At the LDA (VWN) level, TaPt2S3TeSe2 (Cm) shows a near-Fermi-level density of states (DOS, window half-width ≈ 0.4 eV) of 0.382 states/eV per atom.

At the DFT-PBEsol level, Zn3Pt3Zr2Hf (Amm2) shows a near-Fermi-level density of states (DOS, window half-width ≈ 0.4 eV) of 0.615 states/eV per atom, a highest Γ-point phonon frequency of the simulation cell of 213.5 cm-1 and a ΔH_mix relative to ZrPtZn (P-62m) and HfPtZn (P-62m) of -0.157 meV atom⁻¹.

At the DFT-r2SCAN level, Ga5Al3N7As (P3m1) shows a near-Fermi-level density of states (DOS, window half-width ≈ 0.4 eV) of 0.111 states/eV per atom.

At the optB86b-vdW level, Y6Zn3Al2Ga (Immm) shows a near-Fermi-level density of states (DOS, window half-width ≈ 0.4 eV) of 0.646 states/eV per atom.

At the DFT-PBEsol level, Ir3Se8 (R-3) shows a near-Fermi-level density of states (DOS, window half-width ≈ 0.4 eV) of 0.357 states/eV per atom, an arithmetic mean of the Voigt and Reuss shear moduli of 63.79 GPa, a modulus of elasticity (Hill average) of 155.9 GPa, an elastic stiffness coefficient c11 of 173.1 GPa, an elastic stiffness coefficient c12 of 51.94 GPa and an elastic stiffness coefficient c13 of 59.85 GPa.

According to HISS, Ir2Cr (C2/m) has a near-Fermi-level density of states (DOS, window half-width ≈ 0.4 eV) of 0.571 states/eV per atom, a highest Γ-point phonon frequency of the simulation cell of 259.4 cm-1 and a largest on-site spin moment of 3.410 μB.

At the r²SCAN+SOC level, Ir (Cmcm) shows a near-Fermi-level density of states (DOS, window half-width ≈ 0.4 eV) of 1.159 states/eV per atom.

At the optB88-vdW level, rhombohedral NiLaO3 shows a near-Fermi-level density of states (DOS, window half-width ≈ 0.4 eV) of 0.346 states/eV per atom, a spin polarization near the Fermi level of -8.70 % and a largest on-site spin moment of 0.213 μB.